Simulation summary

1. Zn4Ga4Mo3O16 in P63mc: an independent-particle absorption spectrum (r2SCAN, shifted to HSE06's gap) optical birefringence at 589 nm 0.327, refractive index at 589 nm 2.40, calculated energy of the absorption threshold above the fundamental gap 0.01 eV
2. NaLaPd4 in F-43m: DFT-r2SCAN ρ(300 K) for 8 nm × 8 nm wire from r2SCAN 90.2 μΩ cm
3. Ti3Nb2Tc in Cmmm: DFT-r2SCAN V/N 16.7 Å³ per atom
4. YPt2Ga2 in I4/mmm: DFT-r2SCAN mass density 11.06 g cm⁻³, energy above the convex hull of competing phases 55 meV per atom, cohesive energy 5.23 eV atom⁻¹, electronic DOS g(E_F) 0.50 per eV per atom
5. LaHgI5 in Pm: r2SCAN+rVV10, averaged at 300 K average hole effective mass 0.82 m0
6. Y2TcH6 in P-3m1: DFT-PBEsol mass density 5.40 g cm⁻³, electronic DOS g(E_F) 0.50 per eV per atom
7. RbInO2 in I-42d: DFT-r2SCAN total magnetic moment per atom 0.00 μ_B/atom
8. KSbCl2F2 in C2/c: r2SCAN+rVV10 mass density 2.89 g cm⁻³, energy above the convex hull of competing phases 60 meV per atom, cohesive energy 3.46 eV atom⁻¹